Calculated properties

Ca<sub>2</sub>CuSi<sub>2</sub> (C2/m) by DFT (r2SCAN) => Bader volume averaged over Ca sites 14.0 Å^3, Bader volume averaged over Cu sites 18.5 Å^3, Bader volume averaged over Si sites 27.7 Å^3
CaCuAl (Pbcm) by DFT (r2SCAN) => Bader volume averaged over Ca sites 15.1 Å^3, Bader volume averaged over Cu sites 25.8 Å^3, Bader volume averaged over Al sites 19.0 Å^3
Ti4C3Sb (P63/mmc) by DFT (r2SCAN) => Bader volume averaged over Ti sites 8.7 Å^3, Bader volume averaged over C sites 13.2 Å^3, Bader volume averaged over Sb sites 24.9 Å^3
K<sub>2</sub>UAs<sub>2</sub>Se<sub>6</sub> (P-1) by r²SCAN+rVV10 => Bader volume averaged over K sites 22.2 Å^3, Bader volume averaged over U sites 21.0 Å^3, Bader volume averaged over As sites 20.1 Å^3, Bader volume averaged over Se sites 37.1 Å^3
TlMgTiCl<sub>6</sub> (Cc) by r²SCAN+U+rVV10 => Bader volume averaged over Tl sites 32.8 Å^3, Bader volume averaged over Mg sites 5.4 Å^3, Bader volume averaged over Ti sites 9.6 Å^3, Bader volume averaged over Cl sites 31.8 Å^3
Mg2Al2Te5 (P-3m1) by r²SCAN+rVV10 => Bader volume averaged over Mg sites 6.6 Å^3, Bader volume averaged over Al sites 9.0 Å^3, Bader volume averaged over Te sites 47.5 Å^3
LiLaTiO<sub>4</sub> (P4/nmm) by DFT (r2SCAN) => Bader volume averaged over Li sites 3.2 Å^3, Bader volume averaged over La sites 17.4 Å^3, Bader volume averaged over Ti sites 7.2 Å^3, Bader volume averaged over O sites 14.5 Å^3
Na2Cu2Te3 (C2/m) by r²SCAN+rVV10 => Bader volume averaged over Na sites 10.0 Å^3, Bader volume averaged over Cu sites 15.0 Å^3, Bader volume averaged over Te sites 41.4 Å^3
CsPuVCl6 (P312) by r²SCAN+U => Bader volume averaged over Cs sites 39.5 Å^3, Bader volume averaged over Pu sites 20.7 Å^3, Bader volume averaged over V sites 11.6 Å^3, Bader volume averaged over Cl sites 33.6 Å^3
C<sub>16</sub>H<sub>16</sub>CdO<sub>10</sub>S (C2) by r²SCAN+rVV10 => Bader volume averaged over Cd sites 15.7 Å^3, Bader volume averaged over H sites 5.1 Å^3, Bader volume averaged over C sites 9.4 Å^3, Bader volume averaged over O sites 16.2 Å^3, Bader volume averaged over S sites 6.9 Å^3
Sr<sub>3</sub>AuIn (C2/m) by DFT (r2SCAN) => Bader volume averaged over Sr sites 27.0 Å^3, Bader volume averaged over Au sites 45.5 Å^3, Bader volume averaged over In sites 57.5 Å^3
Zr6Al2S (P21/c) by DFT (r2SCAN) => Bader volume averaged over Zr sites 19.8 Å^3, Bader volume averaged over Al sites 25.4 Å^3, Bader volume averaged over S sites 20.6 Å^3
Cs<sub>3</sub>PdH<sub>5</sub> (P4/mbm) by DFT (r2SCAN) => Bader volume averaged over Cs sites 39.2 Å^3, Bader volume averaged over Pd sites 28.4 Å^3, Bader volume averaged over H sites 12.6 Å^3
Ti2NiGa3 (Pmm2) by DFT (r2SCAN) => Bader volume averaged over Ti sites 11.1 Å^3, Bader volume averaged over Ni sites 15.1 Å^3, Bader volume averaged over Ga sites 16.7 Å^3
ScMn<sub>6</sub>Sn<sub>6</sub> (P6/mmm) by DFT (r2SCAN) => Bader volume averaged over Sc sites 12.9 Å^3, Bader volume averaged over Mn sites 14.0 Å^3, Bader volume averaged over Sn sites 24.4 Å^3
KLiTiO3 (Cmcm) by DFT (r2SCAN) => Bader volume averaged over K sites 17.5 Å^3, Bader volume averaged over Li sites 3.2 Å^3, Bader volume averaged over Ti sites 7.5 Å^3, Bader volume averaged over O sites 15.6 Å^3
TbOsB2 (Pnma) by DFT (r2SCAN) => Bader volume averaged over Tb sites 14.3 Å^3, Bader volume averaged over Os sites 18.1 Å^3, Bader volume averaged over B sites 8.8 Å^3
Sc<sub>2</sub>RhCuIn<sub>4</sub> (Amm2) by DFT (r2SCAN) => Bader volume averaged over Sc sites 13.0 Å^3, Bader volume averaged over Rh sites 23.2 Å^3, Bader volume averaged over Cu sites 18.1 Å^3, Bader volume averaged over In sites 23.0 Å^3
IrPdSb<sub>4</sub> (P2<sub>1</sub>/c) by DFT (r2SCAN) => Bader volume averaged over Ir sites 22.2 Å^3, Bader volume averaged over Pd sites 20.2 Å^3, Bader volume averaged over Sb sites 23.6 Å^3
Mg2Ag5Al3 (C2/m) by DFT (r2SCAN) => Bader volume averaged over Mg sites 6.6 Å^3, Bader volume averaged over Ag sites 24.0 Å^3, Bader volume averaged over Al sites 15.5 Å^3
SrCuP (P63/mmc) by DFT (r2SCAN) => Bader volume averaged over Sr sites 18.2 Å^3, Bader volume averaged over Cu sites 17.0 Å^3, Bader volume averaged over P sites 26.9 Å^3
MgTiPd14 (P4/mmm) by DFT (r2SCAN) => Bader volume averaged over Mg sites 5.2 Å^3, Bader volume averaged over Ti sites 9.4 Å^3, Bader volume averaged over Pd sites 16.0 Å^3
CsTlHgBr<sub>4</sub> (P2<sub>1</sub>/m) by r²SCAN+rVV10 => Bader volume averaged over Cs sites 39.5 Å^3, Bader volume averaged over Tl sites 31.7 Å^3, Bader volume averaged over Hg sites 24.1 Å^3, Bader volume averaged over Br sites 38.2 Å^3
Ba<sub>2</sub>InAlO<sub>5</sub> (Imma) by DFT (r2SCAN) => Bader volume averaged over Ba sites 23.2 Å^3, Bader volume averaged over In sites 11.4 Å^3, Bader volume averaged over Al sites 3.6 Å^3, Bader volume averaged over O sites 15.3 Å^3